DFT results

## amorphous GaZnO_x (Ga/Zn = 1/5), Zn atom (neighbours O at 1.88, 1.89 and 1.94 Å; nearest metal Zn at 2.80 Å; 2.35 Å from the defect) at an O vacancy (charge +2; the missing O was bonded to 1 Ga and 3 Zn; nearest metals Zn at 1.8 Å, Zn at 2.1 Å, Zn at 2.3 Å, Ga at 2.5 Å and Zn at 3.2 Å)
HSE06 ΔSCF on r2SCAN geometries results
remark: not checked against measurements; a learned potential made the glass; without the cell's charged background, about 0.2 eV higher per unit of positive charge
Zn 2p XPS binding energy shift vs. the mean over Zn atoms in the defect-free film: 0.94 eV

## amorphous GaZnO_x (Ga/Zn = 1/2), Zn atom (with a share of the trapped electrons; neighbours O at 1.95, 1.95 and 2.02 Å; nearest metal Ga at 2.51 Å; 1.42 Å from the defect) at an O vacancy (charge 0; the missing O was bonded to 1 Ga and 3 Zn; nearest metals Zn at 1.4 Å, Ga at 1.7 Å, Zn at 1.9 Å, Zn at 2.4 Å and Zn at 3.4 Å)
r2SCAN ΔSCF results
remark: not checked against measurements; a learned potential made the glass
Zn 2p XPS binding energy shift vs. the mean over Zn atoms in the defect-free film: -0.32 eV

## a-InGaZnO4 cooled at a rate of 3 × 10¹² K/s, Zn atom (neighbours O at 1.94, 1.99, 2.00 and 2.02 Å; nearest metal Zn at 3.04 Å; 2.17 Å from the defect) at an O vacancy (charge +2; the missing O was bonded to 2 Ga and 2 Zn; nearest metals Ga at 2.1 Å, Zn at 2.2 Å, Zn at 2.3 Å, Ga at 2.4 Å and In at 3.4 Å)
LAK ΔSCF on r2SCAN geometries results
remark: not checked against measurements; a learned potential made the glass; without the cell's charged background, about 0.2 eV higher per unit of positive charge
Zn 2p XPS binding energy shift vs. the mean over Zn atoms in the defect-free film: 0.20 eV

## amorphous In3GaZn2O8 capped with amorphous HfO2, Zn atom (bonded to 3 O at 1.86 to 1.92 Å; 1.3 Å from the defect's centre; 1.5 Å into the amorphous In3GaZn2O8 from the interface) at an O vacancy with added 2 H (charge +4; 0.3 Å into the amorphous In3GaZn2O8 from the interface) in a stack
PBEsol ΔSCF on HSE06 geometries results
remark: atoms' shifts narrowly missed their lab check; one small model of the interface; includes a wider rearrangement of the stack; the passivant doesn't stay bonded at the defect
Zn 2p binding energy shift relative to the average inside the defect-free amorphous In3GaZn2O8: 1.42 eV
zinc 2p chemical shift excluding final-state screening, referred to the average photoemission line inside the amorphous In3GaZn2O8 film without the defect: 1.71 eV
core-hole screening part of the zinc 2p XPS peak shift from the mean position inside the defect-free amorphous In3GaZn2O8 layer: -0.29 eV

## amorphous phase of In-Ga-Zn-O with 5:1:6 cation stoichiometry, Zn atom (neighbours O at 2.00, 2.01, 2.05, 2.16 and 2.17 Å; nearest metal Zn at 2.85 Å), pristine, quenched model 5
LAK ΔSCF on r2SCAN geometries results
remark: not checked against measurements; a learned potential made the glass
Zn 2p XPS binding energy shift vs. the mean over Zn atoms in the defect-free film: -0.21 eV

## amorphous Ga-Zn oxide (Ga:Zn = 5:1), Zn atom (neighbours O at 1.95, 1.96 and 1.97 Å; H at 1.70 Å; nearest metal Ga at 2.96 Å; 1.7 Å from the defect) at interstitial H (charge -1; as H on metal; nearest metals Zn at 1.7 Å, Ga at 1.7 Å, Ga at 2.6 Å, Ga at 2.6 Å and Ga at 3.3 Å)
LAK ΔSCF on r2SCAN geometries results
remark: not checked against measurements; a learned potential made the glass; usually not the lowest form at this charge; without the cell's charged background, about 0.2 eV higher per unit of positive charge
Zn 2p XPS binding energy shift vs. the mean over Zn atoms in the defect-free film: 0.05 eV

## amorphous In-Ga-Zn oxide (In:Ga:Zn = 1:2:1), Zn atom (neighbours O at 2.03, 2.10, 2.11 and 2.13 Å; H at 1.61 Å; nearest metal Zn at 3.09 Å; 1.61 Å from the defect) at an O vacancy holding one H (charge -1; as H on metal; the missing O was bonded to 2 Ga and 1 Zn; nearest metals Ga at 1.4 Å, Ga at 2.1 Å, Zn at 2.6 Å, Ga at 2.9 Å and Ga at 3.1 Å)
HSE06 ΔSCF on r2SCAN geometries results
remark: not checked against measurements; a learned potential made the glass; it may ionize in a larger cell; metals trap two of the electrons, and in HSE06 such forms are almost never as stable as charge +1; without the cell's charged background, about 0.2 eV higher per unit of positive charge
Zn 2p XPS binding energy shift vs. the mean over Zn atoms in the defect-free film: -0.48 eV

## amorphous InZnO_x (In/Zn = 1/5), Zn atom (neighbours O at 1.90, 1.99 and 2.10 Å; H at 1.61 Å; nearest metal Zn at 2.63 Å; 1.61 Å from the defect) at an O vacancy holding one H (charge +1; as H on metal; the missing O was bonded to 1 In and 3 Zn; nearest metals Zn at 2.1 Å, Zn at 2.2 Å, Zn at 2.4 Å, In at 2.4 Å and Zn at 3.1 Å)
LAK ΔSCF on r2SCAN geometries results
remark: not checked against measurements; a learned potential made the glass; without the cell's charged background, about 0.2 eV higher per unit of positive charge
Zn 2p XPS binding energy shift vs. the mean over Zn atoms in the defect-free film: 0.26 eV